First-principles data

We ran r2SCAN molecular dynamics on one impact of a neutral 25 eV Ar atom on fluorinated monoclinic HfO2(-111), with 18.3 F per nm², after adding 6.1 HF per nm² (incident along the normal, on a line that passes 1.12 Å from H 2.2 Å below the top and 0.58 Å from O 2.9 Å below the top, slab at 0 K, depths below the host's highest atom, negative above it) (remark: the total energy wasn't well conserved; one trajectory, not a mean) and found that its projectile's kinetic energy 1.2 fs into the simulation is 25.01 eV, its projectile's kinetic energy 7.1 fs into the simulation is 24.99 eV, its projectile's kinetic energy 13 fs into the simulation is 24.95 eV, its projectile's kinetic energy 18.9 fs into the simulation is 24.93 eV, its projectile's kinetic energy 24.9 fs into the simulation is 24.97 eV and its projectile's kinetic energy 30.8 fs into the simulation is 24.87 eV.